Simulation summary

O vacancy near the interface of HfO₂/SiO₂ on Si(001), 3.5 Å into the amorphous HfO2 from interface 2, the first interface of SiO2 with HfO2, at a site bonded to 3 Hf
functional: HISS
remark: one site in one model; one charge is only metastable; the glass itself may hold the carrier; the defect moves or rebonds away from this site; a lower structure may be missing; the same calculation in HSE06 missed its lab check
(+2/0) charge transition level above the Si VBM: 1.91 eV

nitrided SiO₂ layer on Si(001), Si dangling bond (backed by three Si, a model of the Pb1 centre) near the interface, 0.6 Å into the Si from interface 2
functional: r²SCAN
remark: one site in one model; the same calculation in HSE06 failed its lab check
(0/-1) charge transition level above the Si VBM: 0.63 eV